compound	space group	case	functional	remark	result
Ta3CrAl2C2	P3m1, #156	(0001) plane strained biaxially by +1%	SevenNet-l3i5 (machine-learned potential)	-	strain energy Es 2.563 meV per atom; mean in-plane stress σ∥ (positive = tensile) 2.941 GPa
Co2Pt2PdNi	P4mm, #99	(001) plane strained biaxially by -1.5%	MACE-MPA-0 (machine-learned potential)	-	strain energy Es 4.582 meV per atom; mean in-plane stress σ∥ (positive = tensile) -3.843 GPa
NiWSe4	P2/c, #13	uniaxial [100] strain of +1.5%	SevenNet-l3i5 (machine-learned potential)	-	strain energy Es 0.764 meV per atom; uniaxial stress (tension positive) 0.848 GPa
Nb3MoRu2	P4/mmm, #123	uniaxial [001] strain of -0.75%	r²SCAN	-	strain energy Es 1.025 meV per atom; uniaxial stress (tension positive) -2.297 GPa
nickeline (NiAs)	-	+2.25% biaxial (0001) strain at constant perpendicular cell length	CHGNet 0.3.0 (machine-learned potential)	-	strain energy Es 11.10 meV per atom; mean in-plane stress σ∥ (positive = tensile) 4.491 GPa
Ni3AuSn2Sb	Cm	+1% biaxial strain in the (001) plane	MACE-MPA-0 (machine-learned potential)	-	strain energy Es 1.338 meV per atom; mean in-plane stress σ∥ (positive = tensile) 1.205 GPa
Ge6Se5Te	C2/m, #12	-3% biaxial (010) strain at constant perpendicular cell length	MACE-MPA-0 (machine-learned potential)	-	strain energy Es 11.36 meV per atom; mean in-plane stress σ∥ (positive = tensile) -3.113 GPa
rock salt NbC	Fm-3m, #225	[110]–[001] shear strain: +2.25%	GGA-PBEsol	-	strain energy Es 2.872 meV per atom; stress in shear 3.901 GPa
TiVGe4	F222, #22	+2.4% biaxial (001) strain at constant perpendicular cell length	SevenNet-l3i5 (machine-learned potential)	-	strain energy Es 12.59 meV per atom; mean in-plane stress σ∥ (positive = tensile) 5.052 GPa
Ru4Cu	Immm, #71	(001) plane strained biaxially by +2.4%	PET-OMat-S (machine-learned potential)	-	strain energy Es 22.15 meV per atom; mean in-plane stress σ∥ (positive = tensile) 10.55 GPa
LiNbIrAl	P-42m, #111	(100) plane strained biaxially by +0.8%	PET-MAD-S 1.6 (machine-learned potential)	-	strain energy Es 0.806 meV per atom; mean in-plane stress σ∥ (positive = tensile) 1.136 GPa
Ag2PdO2	Immm, #71	(010) plane strained biaxially by -2%	r2SCAN+rVV10	-	strain energy Es 6.294 meV per atom; mean in-plane stress σ∥ (positive = tensile) -3.788 GPa
CoNiFe6	Cmmm, #65	[010]–[100] shear strain: +6.75%	PET-OMat-S (machine-learned potential)	-	strain energy Es 19.03 meV per atom; stress in shear 7.986 GPa
SnCd5Se3TeS2	Cm, #8	[010]–[100] shear strain: +4.5%	MACE-MPA-0 (machine-learned potential)	-	strain energy Es 2.733 meV per atom; stress in shear 0.355 GPa
Ba2SrTi3O9	Cm	+4.5% shear strain between [001] and [100]	rigid-ion Morse (force field)	doubtful	strain energy Es 10.15 meV per atom; stress in shear 5.748 GPa
Ni3P2	P-4m2	+1% uniaxial strain along [100]	SevenNet-l3i5 (machine-learned potential)	-	strain energy Es 0.294 meV per atom; uniaxial stress (tension positive) 0.782 GPa
Ta2Se3	P21/m	-3% biaxial strain in the (001) plane	PET-OMat-S (machine-learned potential)	-	strain energy Es 13.92 meV per atom; mean in-plane stress σ∥ (positive = tensile) -3.982 GPa
Ba2CuO3	Immm, #71	(001) plane strained biaxially by -2.4%	r²SCAN	doubtful	strain energy Es 10.98 meV per atom
La6CoSn2	P-62m	-0.75% biaxial strain in the (0001) plane	PET-OMat-S (machine-learned potential)	-	strain energy Es 0.402 meV per atom; mean in-plane stress σ∥ (positive = tensile) -0.311 GPa
Zr8Co2N	C2/m	-2.4% uniaxial strain along [010]	GGA-PBEsol	-	strain energy Es 5.251 meV per atom; uniaxial stress (tension positive) -3.933 GPa
LiLa2TaO6	P21/c	+3.6% shear strain between [100] and [010]	r²SCAN	-	strain energy Es 2.538 meV per atom; stress in shear 1.748 GPa
BaMgZn2	R3m, #160	uniaxial [0001] strain of -2%	r2SCAN+SOC	doubtful	strain energy Es 1.649 meV per atom
GaAl3SbAs3	P3m1, #156	(0001) plane strained biaxially by +2.4%	r²SCAN	-	strain energy Es 13.06 meV per atom; mean in-plane stress σ∥ (positive = tensile) 3.438 GPa
Ag5F4I	I4/m, #87	(001) plane strained biaxially by +0.75%	PET-MAD-S 1.6 (machine-learned potential)	-	strain energy Es 0.767 meV per atom; mean in-plane stress σ∥ (positive = tensile) 0.921 GPa
As4Te3S3	Cm, #8	(001) plane strained biaxially by -1.2%	MACE-MPA-0+D3(BJ) (machine-learned potential)	-	strain energy Es 1.206 meV per atom; mean in-plane stress σ∥ (positive = tensile) -0.639 GPa
Al8C2S7O	Cm	+1.5% biaxial strain in the (010) plane	MS-PBEl	-	strain energy Es 2.895 meV per atom; mean in-plane stress σ∥ (positive = tensile) 1.674 GPa
Pd7Al	I4/mmm, #139	(001) plane strained biaxially by -1.6%	MACE-MPA-0 (machine-learned potential)	-	strain energy Es 3.084 meV per atom; mean in-plane stress σ∥ (positive = tensile) -2.155 GPa
ZnCdHg4S2Se4	Cm, #8	+4.5% biaxial (100) strain at constant perpendicular cell length	vdW-DF2	-	strain energy Es 28.75 meV per atom; mean in-plane stress σ∥ (positive = tensile) 3.059 GPa
CaCdPH	P63mc, #186	(0001) plane strained biaxially by +2%	r²SCAN	-	strain energy Es 5.318 meV per atom; mean in-plane stress σ∥ (positive = tensile) 2.249 GPa
paraelectric BaAl2O4	-	(0001) plane strained biaxially by +1.2%	MACE-MPA-0 (machine-learned potential)	-	strain energy Es 2.480 meV per atom; mean in-plane stress σ∥ (positive = tensile) 2.104 GPa
CaSc2O4	Pnma, #62	[100]–[010] shear strain: +1.8%	rigid-ion Morse (force field)	-	strain energy Es 0.870 meV per atom; stress in shear 1.305 GPa
C14H12Cl6Si2	P-1, #2	(001) plane strained biaxially by +0.5%	rVV10	-	strain energy Es -0.142 meV per atom; mean in-plane stress σ∥ (positive = tensile) 0.072 GPa